Computed values

Crystal & Space group & System & experiment & Method & Remark & Surface energy [J/m²] \\
\hline
SnSiO$_4$ & C222$_1$ & (110) slab, 5.1 Å slab & - & GGA-PBEsol & - & 0.4 \\
B1 CsBr & - & (001) slab, 14.4 Å slab & - & GGA-PBEsol & - & 0.1 \\
Ag & - & (001) slab, 6.1 Å slab & Ag (Fm-3m): mean surface energy 1.14 J/m² (crystal-vapor) & GGA-PBE & doubtful: it includes the strain energy of another functional's geometry & 0.8 \\
AlCu & R$\bar{3}$m & (10$\bar{1}$0) slab, 6.4 Å slab & - & revPBE & doubtful: it includes the strain energy of another functional's geometry & 1.1 \\
InGa$_2$P$_2$As & Imm2 & (010) slab, 4.0 Å slab & - & PET-MAD-S 1.6 (machine-learned potential) & - & 0.6 \\
Sr$_3$P$_4$ & Fdd2 & (010) slab, 4.3 Å slab & - & GGA-PBE & doubtful: it includes the strain energy of another functional's geometry & 0.5 \\
rock-salt TiC & - & (110) slab, 12.3 Å slab & TiC (Fm-3m): mean surface energy 1.19 J/m² (polycrystal) & GGA-PBEsol & doubtful: it includes the strain energy of another functional's geometry & 3.9 \\
Al$_2$NP & P3m1 & (11$\bar{2}$0) slab, 10.5 Å slab & - & GGA-PBE & - & 0.2 \\
NbMo$_2$ & P$\bar{3}$m1 & (10$\bar{1}$0) slab, 11.6 Å slab & - & r²SCAN & - & 3.1 \\
ScIn$_3$Te$_4$ & I$\bar{4}$2m & (100) slab, 4.1 Å slab & - & GGA-PBEsol & doubtful: it includes the strain energy of another functional's geometry & 0.2 \\
ZnTa$_2$O$_6$ & C2 & (001) slab, 5.8 Å slab & - & GGA-PBEsol & - & 1.3 \\
rock-salt PbSe & Fm-3m & (001) surface, 15.5 Å film & - & MACE-MPA-0 (machine-learned potential) & - & 0.2 \\